According to MS0, In2SeSH2 (space group Pm) (2/2 SL) has an orientationally averaged effective hole mass (harmonic average) of 2.866 mₑ.
At the PBEsol level, Zn2C3 (space group C2/m) shows an orientationally averaged effective hole mass (harmonic average) of 0.515 mₑ.
At the PBEsol level, Ba2Ca2SeSTe2 (space group P-1) (2/2 SL) shows an orientationally averaged effective hole mass (harmonic average) of 0.399 mₑ.
According to mBEEF, Cs2BaSrSb2 (space group Pmma) (2/2 SL) has an orientationally averaged effective hole mass (harmonic average) of 1.494 mₑ.
At the PBEsol level, Ag2AlGaS4 (space group P3m1) (3/3 SL) shows an orientationally averaged effective hole mass (harmonic average) of 0.695 mₑ.
According to mBJ, Zn2HfSnO6 (space group R3) (1/1 SL) has an orientationally averaged effective hole mass (harmonic average) of 3.528 mₑ.
According to rVV10, Lu2H2ClI3 (space group P3m1) has an orientationally averaged effective hole mass (harmonic average) of 1.159 mₑ, a G_VRH of 17.05 GPa, a Young's modulus (Voigt–Reuss–Hill average) of 43.26 GPa, an elastic stiffness coefficient c11 of 92.01 GPa, an elastic stiffness coefficient c12 of 26.80 GPa and an elastic stiffness coefficient c13 of 9.59 GPa.
According to LMBJ, Be4IrAl (space group F-43m) has an orientationally averaged effective hole mass (harmonic average) of 0.277 mₑ.